* elpasolite CrNaRb₂F₆(110) surface, 11.9 Å thick film: DFT (PBEsol) magnetic moment 0.30 μB/atom
* Sr2Si (Pnma), (110) surface, 4.3 Å film: DFT (PBEsol) IP 2.29 eV
* W3Cr2 (P4/mmm), (110) surface, 8.6 Å film: HSE06 hybrid DFT D(E) averaged from about 0.2 eV below to about 0.2 eV above EF 0.635 states/eV per atom
* Ti4Co16CuNi3 (P-43m): r2SCAN meta-GGA (remark: doubtful) calculated energy gap 0.00 eV
* monoclinic Zn₂Au₅(001) surface (C2/c), 3.7 Å thick film: HSE06 hybrid DFT D(E) averaged from about 0.2 eV below to about 0.2 eV above EF 0.228 states/eV per atom
* orthorhombic Zn₂CoMn (Pmmm): DFT (PBEsol) magnetic moment 1.05 μB/atom
* tetragonal RuSrSi₃(100) surface (I4mm), 8.4 Å thick film: HSEsol work function 3.61 eV
* YLuO₄, thin film exposing the (010) face, thickness ≈ 7 Å, indices referred to the ordered cell, Sc substituted for the outermost Lu: DFT (PBEsol) IP 4.36 eV
* CuCrGeS4 (C2/m), neutral Ge vacancy, 28-atom cell: r2SCAN meta-GGA average nearest-neighbor outward relaxation at the defect site 0.066 Å, maximum host-atom displacement Δr_max 0.151 Å
* monoclinic Sn₂V₂S₃Se₅ (Cm), ultrathin sheet, thickness of 2 layers: rVV10 magnetic moment 0.06 μB/atom
* orthorhombic Cu₂Ca₃O₅ (Immm), substitutional F impurity at the O site (site 3 of 3), 10% F doping: DFT (PBEsol) (remark: doubtful: the average over energy may be far from the value at the Fermi level itself, and can even change the other way) D(E) averaged from about 0.4 eV below to about 0.4 eV above EF 0.181 states/eV per atom
* hexagonal Al₂GaLa₂Ge(112̄0) surface (P6̄m2), 4.3 Å thick film: HSE06 hybrid DFT work function 3.52 eV
* monoclinic Ga₂In₃P₂As₃ (Cm), neutral In antisite on the Ga site (next to 3 As and 1 P), simulation box of 30 atoms: DFT (PBEsol) calculated maximum gap around the Fermi energy 0.208 eV, calculated energy gap between occupied and unoccupied states 0.208 eV
* Sr2NiO3Cl, (100) film, about 8 Å thick, with V for the outermost Ni: DFT-LDA IP 3.37 eV
* Rb4Au2O (C2/m): r2SCAN meta-GGA a 12.89 Å, unit-cell edge length b 4.379 Å, unit-cell parameter c 9.248 Å
* Ni3Ti-type Pd₃Zr: WC D(E) averaged from about 0.4 eV below to about 0.4 eV above EF 0.199 states/eV per atom